Simulation summary

We ran r2SCAN meta-GGA on InHo2 in P63/mmc and found that its elastic constant C11 is 102 GPa, its elastic constant C12 is 60.6 GPa, its elastic constant C13 is 25.5 GPa, its elastic constant C33 is 110 GPa and its elastic constant C44 is 38.2 GPa.

When C4H4BaO6 in P212121 is calculated with r2SCAN+rVV10, the formation energy from the elements is -1.3 eV atom⁻¹.

When Sc3Pd2Al9 in Immm is calculated with r2SCAN meta-GGA, the CIELAB lightness L* is 80, the a* (CIELAB colour) is 1, the b* (CIELAB color) is 3 and the C* value in CIELAB color space is 3.

We ran r2SCAN shifted to the HSE06 gap on FrGa(SeO4)2 in C2/m and found that its refractive index n (λ → ∞) is 1.69, its high-frequency dielectric constant ε∞ is 2.85, its refractive index at 589 nm is 1.71, its long-wavelength birefringence is 0.026, its Δn at 589 nm is 0.026 and its constringence is 51.